First-principles data

compound & system & functional & remark & result \\
\hline
gaseous WCl5(OEt) & name: pentachloro(ethoxo)tungsten & ωB97X-D3(BJ) & - & zero-point vibrational energy 2.129 eV \\
gaseous ZnMe2(thf)⁺ & doublet, cation of: dimethyl(tetrahydrofuran)zinc & ωB97X-D3(BJ) & - & zero-point vibrational energy 5.147 eV \\
gaseous Ta(NtBu)(NMe2)2 & name: (tert-butylimido)bis(dimethylamido)tantalum & ωB97X-D3(BJ) & - & zero-point vibrational energy 7.922 eV \\
gaseous BMe(NEtMe)⁻ & singlet, anion of: (ethylmethylamido)(methyl)boron & ωB97X-D3(BJ) & more diffuse functions might bind the anion more; the ion is at best metastable & zero-point vibrational energy 4.053 eV \\
gaseous Ta(NtBu)F⁺ & doublet, cation of: (tert-butylimido)fluorotantalum & ωB97X-D3(BJ) & - & zero-point vibrational energy 3.525 eV \\
gaseous AsCl2(OEt) & name: dichloro(ethoxy)arsine & ωB97X-D3(BJ) & - & zero-point vibrational energy 2.015 eV \\
gaseous Mo(O)H2⁺ & doublet, cation of: dihydridooxomolybdenum & ωB97X-D3(BJ) & - & zero-point vibrational energy 0.445 eV \\
gaseous PCl2(OiPr) & name: dichloro(isopropoxy)phosphine & ωB97X-D3(BJ) & - & zero-point vibrational energy 2.820 eV \\
gaseous WO2Cl2⁻ & doublet, anion of: dichlorodioxotungsten & ωB97X-D3(BJ) & - & zero-point vibrational energy 0.222 eV; lowest harmonic wavenumber ν̃_min 128 cm⁻¹; ω_max (harmonic) 1016 cm⁻¹ \\
gaseous Sn(NEtMe)4⁺ & doublet, cation of: tetrakis(ethylmethylamido)tin & ωB97X-D3(BJ) & - & zero-point vibrational energy 12.109 eV \\
gaseous CrMe2⁺ & sextet, rearranged, cation of: dimethylchromium & ωB97X-D3(BJ) & - & zero-point vibrational energy 2.073 eV \\
gaseous GeCl3(Me-amd)⁺ & doublet, cation of: trichloro(N,N'-dimethylacetamidinato)germane & ωB97X-D3(BJ) & - & zero-point vibrational energy 3.695 eV \\
gaseous Ir(OMe)⁺ & quartet, cation of: methoxoiridium & ωB97X-D3(BJ) & - & zero-point vibrational energy 1.113 eV; lowest harmonic wavenumber ν̃_min 42 cm⁻¹; ω_max (harmonic) 3169 cm⁻¹ \\
gaseous AuH⁻ & doublet, anion of: gold monohydride & ωB97X-D3(BJ) & - & zero-point vibrational energy 0.108 eV; vibrational wavenumber in the harmonic approximation 1734 cm⁻¹ \\
gaseous InF(OH)⁺ & singlet, cation of: fluoro(hydroxo)indium & ωB97X-D3(BJ) & - & zero-point vibrational energy 0.400 eV \\
gaseous SrH⁻ & singlet, anion of: strontium monohydride & ωB97X-D3(BJ) & - & zero-point vibrational energy 0.060 eV; vibrational wavenumber in the harmonic approximation 973 cm⁻¹ \\
gaseous MoO2(acac)2 & name: bis(acetylacetonato)dioxomolybdenum & ωB97X-D3(BJ) & - & zero-point vibrational energy 6.385 eV \\
gaseous ZnPh2 & name: diphenylzinc & ωB97X-D3(BJ) & - & zero-point vibrational energy 4.961 eV \\
gaseous BCl3(NHMe2)⁺ & doublet, in loosely held pieces, cation of: trichloro(dimethylamine)boron & ωB97X-D3(BJ) & - & zero-point vibrational energy 2.705 eV \\
gaseous ReOCl2⁻ & singlet, anion of: dichlorooxorhenium & ωB97X-D3(BJ) & - & zero-point vibrational energy 0.132 eV \\
gaseous SbCl3(NH3) & name: amminetrichloroantimony & ωB97X-D3(BJ) & - & zero-point vibrational energy 1.124 eV; lowest harmonic wavenumber ν̃_min 73 cm⁻¹; ω_max (harmonic) 3631 cm⁻¹ \\
gaseous RuH2F2⁺ & quartet, rearranged, cation of: difluorodihydridoruthenium & ωB97X-D3(BJ) & - & zero-point vibrational energy 0.544 eV; lowest harmonic wavenumber ν̃_min 116 cm⁻¹; ω_max (harmonic) 3876 cm⁻¹ \\
gaseous SiF4(thf) & name: tetrafluoro(tetrahydrofuran)silicon & ωB97X-D3(BJ) & - & zero-point vibrational energy 3.615 eV \\
gaseous RuEt(CO)2⁻ & singlet, anion of: dicarbonyl(ethyl)ruthenium & ωB97X-D3(BJ) & - & zero-point vibrational energy 2.178 eV \\
gaseous MoOCl(OH)⁺ & doublet, cation of: chloro(hydroxo)oxomolybdenum & ωB97X-D3(BJ) & - & zero-point vibrational energy 0.483 eV; lowest harmonic wavenumber ν̃_min 126 cm⁻¹; ω_max (harmonic) 3792 cm⁻¹ \\
gaseous NbCl4(NCO)⁻ & doublet, anion of: tetrachloro(isocyanato)niobium & ωB97X-D3(BJ) & - & zero-point vibrational energy 0.488 eV; lowest harmonic wavenumber ν̃_min 19 cm⁻¹; ω_max (harmonic) 2337 cm⁻¹ \\
gaseous BMe2(NEtMe) & name: (ethylmethylamino)dimethylborane & ωB97X-D3(BJ) & - & zero-point vibrational energy 5.195 eV \\
gaseous CuO⁺ & triplet, cation of: copper monoxide & ωB97X-D3(BJ) & - & zero-point vibrational energy 0.028 eV; vibrational wavenumber in the harmonic approximation 451 cm⁻¹ \\
gaseous Al(allyl)Me2 & name: (allyl)dimethylaluminium & ωB97X-D3(BJ) & - & zero-point vibrational energy 3.867 eV \\
gaseous ZnEt(OMe) & name: ethyl(methoxo)zinc & ωB97X-D3(BJ) & - & zero-point vibrational energy 2.894 eV \\
gaseous TaO(OMe)⁻ & doublet, anion of: methoxooxotantalum & ωB97X-D3(BJ) & - & zero-point vibrational energy 1.179 eV; lowest harmonic wavenumber ν̃_min 53 cm⁻¹; ω_max (harmonic) 3043 cm⁻¹ \\
gaseous SrCl2 & name: strontium dichloride & ωB97X-D3(BJ) & - & zero-point vibrational energy 0.040 eV \\